## amorphous Si3N4 with 4.3 NH2 and 4.3 NH per nm², reaction [C2H3O2]* + MoF6 → F* + [C2H3O2]MoF5 at a full inhibitor layer of acetic acid (bound by AcOH + NH2* → C2H3O2* + NH3; 4.3 per nm²), less one molecule per cell,, 1.16 nm² cell
r2SCAN+rVV10 results
remark: not checked against measurements; its edge-sharing tetrahedra may be unusually reactive; one patch of a glass that a learned potential made; the slab has a lower form
overall reaction energy, separated reactants to separated products: -0.21 eV

## the gas-phase dissociative ionization e⁻ + AlCl2(dmae) → AlCl2 + dmae⁺ (rearranged) + 2 e⁻, dmae: 2-dimethylaminoethoxo
B2GP-PLYP-D3(BJ)//ωB97X-D3(BJ) results
remark: not checked against measurements
thermochemical onset at 0 K: 10.99 eV

## monoclinic HfO2 [P21/c], interstitial Ir, μ_tot(q = +3) = 0 μB, μ_tot(q = +2) = 1 μB
HISS results
remark: a lower electronic state was found; an unsure charge correction; from an extrapolated curve; such barriers missed their lab check, and real ones can be far lower
height of the crossing point above the initial-state minimum in the configuration coordinate diagram, electron capture at q = +3: 0.26 eV

## S-decorated O vacancy near the interface of amorphous SiO2 on amorphous InGaZnO4 (interface model 2), depth in a-InGaZnO4 = 0.5 Å, relative to interface 2
r²SCAN results
remark: one site in one model; not checked against measurements
binding energy of S relative to a free S atom (positive if bound), charge state 0 before and after binding: 4.70 eV

## TiO2:Al,H (rutile, 1 Al_Ti + 1 H_i in 8 f.u.), lowest-energy site configuration examined, film of (110) orientation biaxially strained to 0%, P1 space group, axes as in ideal rutile with b ≥ a, single domain at 0 K with the cell held fixed
PBEsol results
remark: the same calculation in r2SCAN+rVV10 missed its lab check; seems to include a switch that may be irreversible; the cell is polar, so this may be a frozen ferroelectric's response; undoped rutile TiO2 comes out much too soft
out-of-plane differential permittivity averaged over fields from −1 to +1 MV/cm: 151
through-thickness polarization induced by a 1 MV/cm field (polarity with the weaker response): 6.89 μC/cm²
dielectric energy storage density under 1 MV/cm perpendicular to the film for the stiffer field sign: 3.25 J/cm³

## Ta [Im-3m], [100] tensile test under a steady hydrostatic tensile preload of 2 GPa, otherwise free to deform, stress and strain zeroed after preloading
r²SCAN results
relative change in volume ΔV/V0 under 1% tensile strain: 0.2 %
relative change in volume ΔV/V0 under 2.5% tensile strain: 0.6 %
relative change in volume ΔV/V0 under 5% tensile strain: 1.3 %
relative change in volume ΔV/V0 under 7.5% tensile strain: 2.0 %
relative change in volume ΔV/V0 under 10% tensile strain: 2.7 %
relative change in volume ΔV/V0 under 12.5% tensile strain: 3.3 %

## Zn-doped zincblende Al0.75Sc0.25N (12.5% cation substitution) with charge-compensating vacancies on 4.17% of the N sites, 0 GPa, Al30Sc12Zn6N46 quasirandom supercell, single configuration
LDA results
remark: not checked against measurements
cell parameter a: 4.490 Å

## Al(NMe2)3 adsorbed on bare cubic TaN(100), distorted, molecular adsorption, coverage 0.65 nm⁻²
rev-vdW-DF2 results
remark: the thin slab distorts; the surface is metastable, as it has a lower form
shortest interfacial N-Ta bond, adsorbate N to substrate Ta: 2.31 Å

## dissociation step *CHCHC(CHC)CHC → *CCHCCHC + *C2H2 on the (111) facet of Ni
harmonic transition-state theory on optB88-vdW//rev-vdW-DF2 results
remark: the same calculation in rev-vdW-DF2 missed its lab check on barriers
log10(k1/s⁻¹), forward step, T = 200 °C: 3.7
log10(k1/s⁻¹), forward step, T = 300 °C: 5.4
log10(k1/s⁻¹), forward step, T = 400 °C: 6.6
300 °C reverse rate constant per site at unit coverages, log10(k/s⁻¹): 4.1

## a-InGaZnO4 (low density, 4.75 g/cc), Zn atom (bonded to 4 O; 3.14 Å from the defect) at an O vacancy (charge +2; the missing O was bonded to 1 In, 1 Ga and 2 Zn; nearest metals Zn at 2.0 Å, Ga at 2.1 Å, Zn at 2.1 Å, In at 2.9 Å and Zn at 3.1 Å)
r²SCAN results
remark: not checked against measurements; a learned potential made the glass; without the cell's charged background, about 0.2 eV higher per unit of positive charge; with the core hole its sign may differ
Zn 1s BE shift (initial state only) vs. mean Zn BE of the defect-free film: 0.69 eV
initial-state Zn 1s core-level shift (CLS) from the same atom's binding energy in the pristine structure: 0.10 eV

## ZrO2 (Pca2₁) doped with Ge at 6.25% of the cation sublattice, epitaxially strained to the (001) plane of the polar phase at +3% biaxial strain, in its own lowest-energy orientation, single Zr30Ge2O64 SQS
PBEsol results
remark: not checked against measurements
energy relative to the monoclinic film: 75.5 meV per formula unit

## gaseous BH3(OMe2), name: (dimethyl ether)trihydridoboron
ωB97M-V//ωB97X-D3(BJ) results
remark: not checked against measurements; the ion is at best metastable
vertical detachment energy (VDE) of the anion as a loosely bound fragment complex: 0.23 eV